Calculated properties

1. La2Pd10PtGa3Th4O10 in Cmcm: DFT-r2SCAN net magnetic moment μ 0.00 μB/atom
2. SmTiN2 in Pmmn: DFT-r2SCAN (remark: 4f moments left out) net magnetic moment μ 0.00 μB/atom
3. Cd4Se3S in P-43m: DFT-r2SCAN net magnetic moment μ 0.00 μB/atom
4. Li2PtAs in F-43m: DFT-r2SCAN net magnetic moment μ 0.00 μB/atom